A Si atom (bonded to N and 3 C; one of 2 alike) of intact adsorbed SiMe3(NHSiMe3) on pristine InP(110) (at a coverage of 0.68/nm²) was studied in r2SCAN ΔSCF on r2SCAN+rVV10 geometries (remark: its lab check passed, but had no case like this), where its core-level Si 2p3/2 binding energy (from the vacuum level of the adsorbate-free surface, calibrated to one measured line) equals 106.10 eV. Fe incorporated on the Ge sublattice in rutile germania (net spin moment: 2 μB for charge 0, 3 μB for charge -1, metastable defect configuration for charge -1) was studied in HISS + one-dimensional multiphonon theory with HSE06 coupling (remark: a lower electronic state was found; depends on where the coupling is taken; such values missed their lab check badly, and real capture can be far faster), where its direct multiphonon capture cross-section at 300 K (electron capture at charge 0) equals 8.6e-23 cm². Within LAK on r2SCAN geometries, an O atom (bonded to 4 Zn; 2.95 Å from the defect) at an O vacancy (charge +2; the missing O was bonded to 4 Zn; nearest metals Zn at 2.0 Å, Zn at 2.2 Å, Zn at 2.6 Å, Zn at 2.9 Å and Zn at 3.3 Å) in amorphous Ga-Zn oxide (Ga:Zn = 1:5) (remark: such values missed their lab check; a learned potential made the glass) is found to have a quadrupole coupling C_Q of ¹⁷O of -2.73 MHz. N on O's site with added F near the interface of amorphous SiO$_{2}$ on amorphous InGaZnO$_{4}$ (model 2) (d$_{int}$ = 1.5 Å (in a-InGaZnO$_{4}$, from interface #1)) was studied in r2SCAN meta-GGA (remark: one site in one model; shallow levels aren't counted; the defect moves or rebonds away from this site; includes a wider rearrangement of the stack; a more oxidized form may be more stable; its depth differs with its charge), where its stable charge with the Fermi level at the VBM of amorphous InGaZnO4 equals 4 e and its stable charge with the Fermi level at the CBM of amorphous InGaZnO4 equals -1 e. Within PBE0-D3(BJ)//ωB97X-D3(BJ), the gas-phase protolysis TaFI4 + HF → TaF2I3 + HI (remark: the same calculation in ωB97M-V missed its lab check on transition metals' reaction enthalpies) is found to have a reaction enthalpy at 298 K of -45.3 kJ/mol. the gas-phase ligand exchange MoO2I2 + Al(N(CH3)2)3 → MoO2(N(CH3)2)I + Al(N(CH3)2)2I was studied in PW6B95-D3(BJ)//ωB97X-D3(BJ) (remark: not checked against measurements), where its transition-state enthalpy at 298 K (relative to the separated reactants, singlet path, step 1 of 2) equals -50.4 kJ/mol. Within HSE06 hybrid DFT, N incorporated on the O sublattice in tetragonal PTO (2c Wyckoff site, 2 Ti neighbors, mean distance 1.97 Å) (remark: a further charge may be stable; not checked against measurements) is found to have a highest stable charge of 5 e. Within r2SCAN meta-GGA, Ga on Hf's site near the interface of amorphous HfO2 on amorphous InGa3Zn2O8 (1.5 Å into the amorphous HfO2 from interface 2, at a site bonded to 6 O) (remark: one site in one model; a metastable level in HSE06; includes a wider rearrangement of the stack; the same calculation in HSE06 missed its lab check) is found to have a transition level above valence band of amorphous InGa3Zn2O8 (0/-1) of 0.40 eV. Within harmonic transition-state theory on r2SCAN+rVV10//rev-vdW-DF2, the reaction Rh(CH2CHCHCH2)(Cp)* → Rh(CH2CHCHCH2)* + (Cp)* on Rh(211) precovered with 11.2 H per nm² (1.78 nm² cell) (remark: the same calculation in rev-vdW-DF2 missed its lab check on clean surfaces' barriers; the slab's lower magnetic state isn't used; may be too fast, as any rise to the separated fragments isn't counted) is found to have a log10 of the forward rate constant in s⁻¹ (200 °C) of 10.6, a log10 of the forward rate constant in s⁻¹ (300 °C) of 11.1, a log10 of the forward rate constant in s⁻¹ (400 °C) of 11.5 and a log10 of the reaction probability per collision from the gas (300 °C, if the layer doesn't block it) of 0.0. The reaction CH3(g) + H* → CH4(g) (abstraction by a radical) at a surface N adatom on AlN (0001) growth surface, 2×2, with N adatoms and H surface coverage (1.00 nm² supercell) was studied in r2SCAN+rVV10 (remark: not checked against measurements), where its reaction energy (from the separated reactants to the separated products) equals 0.41 eV, its reaction energy (from the separated reactants to the adsorbed products, before desorption) equals 0.33 eV and its desorption energy of the gaseous product equals 0.09 eV. Within ωB97M-V/SMD//B3LYP-D4, Ti-N bond breaking by aqueous H$_{2}$SO$_{4}$ etchant on surface-oxidized Ti nitride (surface cluster model Ti(OH)$_{3}$-NHTi(OH)$_{3}$) (3 extra explicit H2O, [preassociated etchant] = 1 M, via initial coordination of the entering group to the metal) (remark: this method missed its lab check; includes the metal's uptake of water; the metal may hold too few waters; forms with a further bridge, which can be much lower, were left out) is found to have a Gibbs energy of the product complex relative to the separated reactants (25 °C) of -155.1 kJ/mol. Within rev-vdW-DF2 with spin-orbit coupling, a 6-layer stack of BN in Ab Bc Ab Bc Ca Ab stacking (sites labeled bottom to top, uppercase for anions and lowercase for cations) (remark: not checked against measurements) is found to have a mean electrostatic potential at layer 2's atoms minus layer 1's (from the bottom) of 157.1 mV, a mean electrostatic potential at layer 3's atoms minus layer 2's (from the bottom) of -128.8 mV, a mean electrostatic potential at layer 4's atoms minus layer 3's (from the bottom) of 136.5 mV, a mean electrostatic potential at layer 5's atoms minus layer 4's (from the bottom) of 139.9 mV and a mean electrostatic potential at layer 6's atoms minus layer 5's (from the bottom) of 108.0 mV.